DFT results

[r²SCAN with a full core hole] amorphous InGaZnO4 (cooled at 3 K/ps), mean spectrum of 8 random O atoms, defect-free, quenched sample 4, 1 eV broadening, energy scale calibrated to ZnO's measured peak (remark: not checked against measurements; a learned potential made the glass): X-ray absorption cross section at the single peak of the oxygen K edge = 0.99 Mb
[HSE06] O vacancy occupied by two H in amorphous In-Ga-Zn oxide with In:Ga:Zn = 1:3:6 (remark: a learned potential made the glass; not checked against measurements; a larger cell would probably lower r2SCAN's barrier at some sites): site-to-site SD of min. single-hop barrier (2 metal-bound H → H2, charge 0) = 0.48 eV
[PBEsol] wurtzite GaN doped with 16.7% La on the cation sites, (0001) film at -1% biaxial strain, one quasi-random Ga40La8N48 cell, lowest unconstrained path found for polarization reversal in 48 formula units (remark: not checked against measurements): ferroelectric switching energy barrier = 73.5 meV per formula unit
[r²SCAN ΔSCF] m-ZrO2, Al_{Zr}, charge -1, atom: O with 3 Zr at 2.06 to 2.12 Å, 2.8 Å from the defect (remark: such values missed their lab check): O 1s BE shift referenced to the same crystallographic site in the pristine host = -0.78 eV, ΔE_B(O 1s) relative to the perfect-crystal O site average = -0.56 eV, initial-state component of the oxygen 1s XPS chemical shift, referenced to the same crystallographic site in the defect-free host = -0.80 eV, final-state relaxation contribution to the O 1s BE shift from the perfect-lattice value at the same site = 0.02 eV
[binary-encounter-Bethe (BEB) theory on Hartree-Fock orbitals with an ωB97M-V threshold] gaseous BMe2F, name: fluorodimethylborane (remark: not checked against measurements): k_ion (Maxwellian electrons, k_BT = 2 eV) = 7.3e-17 m³/s, k_ion (Maxwellian electrons, k_BT = 3 eV) = 8.3e-16 m³/s, k_ion (Maxwellian electrons, k_BT = 5 eV) = 7.1e-15 m³/s, k_ion (Maxwellian electrons, k_BT = 10 eV) = 4.6e-14 m³/s
[HSE06] wurtzite AlN [P6_3mc], (Si_{Al}–v_{Al}) defect complex, in its lowest form at each charge (remark: not checked against measurements): ΔE^f (q = 0, hydrostatic, ΔV/V_0 = -1.5%) = 1 meV, ΔE^f (q = 0, hydrostatic, ΔV/V_0 = +1.5%) = -16 meV, formation enthalpy change of the defect in charge state 0 with -2% equibiaxial strain in the (001) plane = -29 meV, formation enthalpy change of the defect in charge state 0 with +2% equibiaxial strain in the (001) plane = -90 meV, ΔE_form (-1% strain, uniaxial stress ∥ [100], q = 0, most stable orientation) = -20 meV, ΔE_form (+1% strain, uniaxial stress ∥ [100], q = 0, most stable orientation) = -37 meV
[r²SCAN ΔSCF on r²SCAN+rVV10 geometries] OH-terminated amorphous SiO2 (4.1 OH nm⁻²), Si atom (in Cl2HOSi; bonded to O and 2 Cl, and to O of the surface) of the adsorbed product of the step O-SiCl3* + H2O → O-SiCl2(OH)* + HCl (earlier: SiCl4 binds at O-H and loses Cl as HCl), coverage 0.69 per nm² (remark: not checked against measurements; one small patch, and a learned potential made the glass; the surface is metastable, as it has a lower form; the product may have lower forms): ΔBE(Si 2p3/2) vs. gas-phase SiCl4 (reference Si bonded to 4 Cl) = -1.11 eV, initial-state contribution to the silicon 2p3/2 chemical shift from silicon with 4 bonded chlorine neighbours in SiCl4 vapour = -0.87 eV, core-hole screening part of the Si 2p3/2 CLS relative to Si coordinated to 4 Cl in an isolated SiCl4 molecule = -0.24 eV
[optB86b-vdW] a 5-layer stack of BN in Ab Bc Ab Ba Ac stacking, sites lettered from the bottom, anions in capitals (remark: not checked against measurements): valence band edge E_v relative to the vacuum above the top surface = -5.868 eV, E_C − E_vac,top = -1.578 eV
[r²SCAN+rVV10] NH2 on 1 ML H-capped Si(111) (one H atop each top Si), coverage 0.87 per nm², intact (remark: at best metastable, as a reacted form is lower in r2SCAN+rVV10; a bond of the surface opens): closest bonding distance of adsorbate N to surface Si = 1.72 Å, largest change in N-H bond length on adsorption = -0.021 Å
[ωB97M-V//ωB97X-D3(BJ)] dissociative electron attachment to gas-phase Ca(O2CH)2 forming O2CH⁻ and Ca(O2CH) (remark: not checked against measurements): thermodynamic threshold energy at 0 K = 2.39 eV
[HSE06] Ga vacancy near the interface of Al2O3 on GaN(0001), 0.8 Å into the GaN from interface 1, the Ga face, (0001), of GaN against Al2O3, at a site bonded to 3 N + 1 O (remark: one site in one model; the defect moves or rebonds away from this site): total spin moment in charge state +4 = 1 Bohr magnetons, d(N–N), shortest across the vacancy in the +4 charge state = 1.10 Å, max. Hirshfeld spin per atom (N, q = +4) = 0.74 Bohr magnetons
[r²SCAN-D4//ωB97X-D3(BJ)] gas-phase dissociative ionization e⁻ + Mo(allyl)2 → Mo(allyl)⁺ + allyl + 2 e⁻ (remark: not checked against measurements; a ground state's spin is unsure): thermodynamic threshold energy at 0 K = 9.12 eV
[r²SCAN+rVV10] clean GaN (10-10) facet, reaction AlCl3(g) → AlCl2* + Cl* (dissociative adsorption; AlCl2 goes to the Ga atom and Cl to the N atom) at two bonded surface atoms (bare Ga and bare N), 1.32 nm² cell: d(Al–Ga) at the TS (bond formed) = 2.43 Å, d(Cl–N) at the TS (bond formed) = 2.00 Å, TS bond length of the Al–Cl bond that is cleaved = 2.99 Å, lower limit of the transition-state imaginary frequency = 255 1/cm
[ωB97M-V//ωB97X-D3(BJ)] gas-phase ligand exchange Pt(MeCp)(CH3)3 + BCl3 → Pt(MeCp)(CH3)2Cl + BCl2CH3 (remark: not checked against measurements): enthalpy of reaction at 298 K = -15.0 kJ mol⁻¹, reaction free energy ΔG at 100 °C and 1 bar = -17.3 kJ mol⁻¹, reaction free energy ΔG at 200 °C and 1 bar = -17.9 kJ mol⁻¹, reaction free energy ΔG at 300 °C and 1 bar = -18.5 kJ mol⁻¹, reaction free energy ΔG at 400 °C and 1 bar = -19.1 kJ mol⁻¹
[RPBE//r²SCAN+rVV10] stepped (000-1) surface of 4H-SiC (bilayer step height), all other surface sites capped by H, reaction CH3* + H* → CH4(g) (recombinative desorption) at two neighbouring atoms of a step's edge (Si-CH3 and Si-H), 2.62 nm² cell (remark: not checked against measurements; a state with two lone dangling bonds may have a lower, spin-polarized form; a structure isn't fully relaxed; its electronic state is in doubt): reaction energy to the separated products = 2.10 eV, reaction energy to the adsorbed products, before desorption = 2.16 eV, energy required to desorb the gaseous product = -0.06 eV
[PBEsol on r²SCAN+rVV10 geometries] C-for-N substitution at the (10-10) 180° domain wall of wurtzite-structure AlN, the zigzag inversion boundary IDB*, charge -1, one defect per 93 Å² of wall, wall moving held flat (remark: not checked against measurements): energy barrier for moving the defect-free domain wall over the same wall area = 2.868 eV